{"formula": "Ga4HgP4Te", "sg": "No. 160", "case": "-2.4% biaxial strain parallel to (0001)", "xc": "r²SCAN", "density of electronic states g(E) within roughly 0.2 eV on either side of the Fermi level [states/eV per atom]": 0.102, "ΔE vs. the undeformed cell [meV/atom]": 13.20, "average of the two in-plane principal stresses (tension taken as positive) [GPa]": -3.938}
{"formula": "HfScZn2", "sg": "No. 225", "xc": "HSE", "density of electronic states g(E) within roughly 0.2 eV on either side of the Fermi level [states/eV per atom]": 0.554, "average electron speed at the Fermi level [10⁵ m/s]": 3.830, "G_VRH [GPa]": 57.17, "Young's modulus E in the Hill approximation [GPa]": 143.3, "second-order elastic constant C11 [GPa]": 135.9, "second-order elastic constant C12 [GPa]": 77.36}
{"formula": "HfSe", "sg": "No. 187", "xc": "GGA-PBEsol", "density of electronic states g(E) within roughly 0.2 eV on either side of the Fermi level [states/eV per atom]": 0.077, "G_VRH [GPa]": 85.17, "Young's modulus E in the Hill approximation [GPa]": 213.0, "second-order elastic constant C11 [GPa]": 208.6, "second-order elastic constant C12 [GPa]": 87.59, "second-order elastic constant C13 [GPa]": 111.5}
{"formula": "Ge2TiV2W", "sg": "No. 99", "xc": "OFR2", "density of electronic states g(E) within roughly 0.2 eV on either side of the Fermi level [states/eV per atom]": 0.595}
{"formula": "GaScZr", "sg": "No. 107", "case": "at the lattice parameters of ScZrAl", "xc": "AM05", "density of electronic states g(E) within roughly 0.2 eV on either side of the Fermi level [states/eV per atom]": 0.860, "average electron speed at the Fermi level [10⁵ m/s]": 2.909}
{"formula": "PtSSe5Ti2", "sg": "No. 156", "case": "at p = 4 GPa", "xc": "rVV10", "density of electronic states g(E) within roughly 0.2 eV on either side of the Fermi level [states/eV per atom]": 0.298}
{"formula": "Cu2HgGeS2Te2", "sg": "Fmm2", "xc": "WC", "density of electronic states g(E) within roughly 0.2 eV on either side of the Fermi level [states/eV per atom]": 0.118}
{"formula": "AsAuPt6", "sg": "No. 225", "case": "at the lattice parameters of Pt6AuSb", "xc": "r²SCAN", "density of electronic states g(E) within roughly 0.2 eV on either side of the Fermi level [states/eV per atom]": 0.962}
{"formula": "N2TaTi", "sg": "No. 36", "case": "at the lattice parameters of TaWN2", "xc": "GGA-PBEsol", "density of electronic states g(E) within roughly 0.2 eV on either side of the Fermi level [states/eV per atom]": 0.631}
{"formula": "Ir3Mo", "sg": "No. 194", "case": "+0.75% biaxial strain parallel to (0001)", "xc": "GGA-PBEsol", "density of electronic states g(E) within roughly 0.2 eV on either side of the Fermi level [states/eV per atom]": 0.592, "ΔE vs. the undeformed cell [meV/atom]": 3.524, "average of the two in-plane principal stresses (tension taken as positive) [GPa]": 5.296}
{"formula": "C2Nb4SSeTe2", "sg": "No. 8", "case": "+0.5% biaxial strain parallel to (100)", "xc": "LDA", "density of electronic states g(E) within roughly 0.2 eV on either side of the Fermi level [states/eV per atom]": 0.180}
{"formula": "Rh2CuAl", "sg": "P4/mmm", "xc": "WC", "density of electronic states g(E) within roughly 0.2 eV on either side of the Fermi level [states/eV per atom]": 0.996, "average electron speed at the Fermi level [10⁵ m/s]": 2.837}
{"formula": "Ag2BLi6", "sg": "No. 225", "case": "at the lattice parameters of Pd6Ag2B", "xc": "GGA-PBEsol", "density of electronic states g(E) within roughly 0.2 eV on either side of the Fermi level [states/eV per atom]": 0.399}
{"formula": "CrRh4", "sg": "No. 87", "xc": "AM05", "density of electronic states g(E) within roughly 0.2 eV on either side of the Fermi level [states/eV per atom]": 1.149, "DOS spin polarization near EF [%]": 7.72, "maximum local spin moment [μB]": 1.407}
{"formula": "LiSe2Zr", "sg": "No. 164", "case": "+0.75% [0001] uniaxial strain", "xc": "r2SCAN+SOC", "density of electronic states g(E) within roughly 0.2 eV on either side of the Fermi level [states/eV per atom]": 0.407, "average electron speed at the Fermi level [10⁵ m/s]": 5.133, "ΔE vs. the undeformed cell [meV/atom]": 0.306, "uniaxial tensile stress (negative in compression) [GPa]": 0.640}
{"formula": "CuMn4Pd3", "sg": "No. 123", "xc": "HISS", "remark": "not the ground state; doubtful", "density of electronic states g(E) within roughly 0.2 eV on either side of the Fermi level [states/eV per atom]": 0.286, "DOS spin polarization near EF [%]": -7.48}
{"formula": "Ta3Mo", "sg": "Immm", "xc": "HSE03", "density of electronic states g(E) within roughly 0.2 eV on either side of the Fermi level [states/eV per atom]": 0.789, "average electron speed at the Fermi level [10⁵ m/s]": 5.062}
{"formula": "Ir2Mg3Pd", "sg": "No. 65", "xc": "HSE", "density of electronic states g(E) within roughly 0.2 eV on either side of the Fermi level [states/eV per atom]": 0.289, "G_VRH [GPa]": 72.86, "Young's modulus E in the Hill approximation [GPa]": 186.0, "Poisson's ratio (Voigt–Reuss–Hill average)": 0.276, "longitudinal sound speed in the polycrystalline material [km/s]": 4.749, "shear sound speed (polycrystalline) [km/s]": 2.641}
{"formula": "SrCaPt2Ga", "sg": "Imm2", "case": "-1.5% biaxial strain in the (010) plane", "xc": "HSE", "density of electronic states g(E) within roughly 0.2 eV on either side of the Fermi level [states/eV per atom]": 0.282, "ΔE vs. the undeformed cell [meV/atom]": 4.829, "average of the two in-plane principal stresses (tension taken as positive) [GPa]": -2.295}
{"formula": "AlNb2W3", "sg": "No. 166", "xc": "r²SCAN", "density of electronic states g(E) within roughly 0.2 eV on either side of the Fermi level [states/eV per atom]": 0.501, "unscreened plasma energy in the basal plane [eV]": 4.413, "(ρλ)_avg over directions [10⁻¹⁶ Ω m²]": 12.92, "ρλ figure of merit for basal-plane transport [10⁻¹⁶ Ω m²]": 12.40, "ρ × λ parallel to the c axis [10⁻¹⁶ Ω m²]": 14.09}
{"formula": "Cd2Sn2SSe2Te", "sg": "Pmm2", "case": "on the lattice of Sn2Pb2SSe2Te", "xc": "GGA-PBEsol", "density of electronic states g(E) within roughly 0.2 eV on either side of the Fermi level [states/eV per atom]": 0.208}
{"formula": "In4NPSb2", "sg": "No. 160", "xc": "LDA", "density of electronic states g(E) within roughly 0.2 eV on either side of the Fermi level [states/eV per atom]": 0.186}
{"formula": "Ti2AlN", "sg": "P63/mmc", "case": "+0.5% biaxial strain in the (0001) plane", "xc": "GGA-PBEsol", "density of electronic states g(E) within roughly 0.2 eV on either side of the Fermi level [states/eV per atom]": 0.464, "ΔE vs. the undeformed cell [meV/atom]": 0.638, "average of the two in-plane principal stresses (tension taken as positive) [GPa]": 1.690}
{"formula": "V2Co3Al", "sg": "P4/mmm", "xc": "AM05", "density of electronic states g(E) within roughly 0.2 eV on either side of the Fermi level [states/eV per atom]": 0.914, "DOS spin polarization near EF [%]": 50.83, "maximum local spin moment [μB]": 1.357}